Q: What does G0W0@r2SCAN, before the exciton give for rhombohedral LaGaO3 (R-3c)?
A: The calculated G0W0 band gap without excitonic effects is 5.95 eV.

Q: What does G0W0@r2SCAN, before the exciton give for Ba2SrWO6 (C2/m)?
A: The calculated G0W0 band gap without excitonic effects is 4.81 eV.